PBEsol, with the gap widened to HSE06's run on beta-GaS (P63/mmc) finished: optical dielectric constant ε∞ with the gap opened to match HSE06 = 5.8, static dielectric constant ε0 with a scissor correction to the HSE06 gap = 8.0
r2SCAN run on tetragonal intermetallic Na2MgIn4 (I4/mmm) finished: E_compound − E_competing phases = 34 meV/atom